Compound	System	Theory	Remark	Log10 of the reaction probability per collision from the gas (300 °C, if the layer doesn't block it)
reaction Ru(CH2CHCHCH2)(PhEt)* → Ru(cyclo[C(CH2CH2)CHCHCHCHCH])(CH2CHCHCH2)* + H* on Ru(10-15) precovered with 5.9 CO per nm²	1.69 nm² cell, PhEt: ethylbenzene	harmonic transition-state theory on rev-vdW-DF2	this method missed its lab check on clean surfaces' barriers; any barrier to entering the layer is left out; may be too fast, as any rise to the separated fragments isn't counted	0.0
elementary step *CH3CH(CH3)OH → *CH3CH(CH2)OH + *H on Rh(111) in the presence of 1.9 adsorbed MeCp per nm²	lateral cell area: 1.57 nm²	harmonic transition-state theory on r²SCAN+rVV10//rev-vdW-DF2	the same calculation in rev-vdW-DF2 missed its lab check on clean surfaces' barriers; any barrier to entering the layer is left out; the slab's lower magnetic state isn't used; may be too fast, as any rise to the separated fragments isn't counted	-1.5